chromium ditelluride [Pa-3, No. 205], ferromagnetic (111) planes stacked antiferromagnetically | revPBE (remark: doubtful: it includes the strain energy of another functional's geometry) | ΔE vs. ferromagnetic start: 20.31 meV per Cr atom
Cr2OSe [P-4m2, No. 115], non-spin-polarized | DFT-LDA (remark: doubtful) | ΔE vs. ferromagnetic start: 54.16 meV per Cr atom
silver chromium diselenide [R3m, No. 160], ferromagnetic (0001) planes stacked antiferromagnetically | DFT-LDA (remark: doubtful: it includes the strain energy of another functional's geometry) | ΔE vs. ferromagnetic start: -2.50 meV per Cr atom
LiCrSi2O6 [C2/c], no spin | DFT (r2SCAN) | ΔE vs. ferromagnetic start: 2622 meV per Cr atom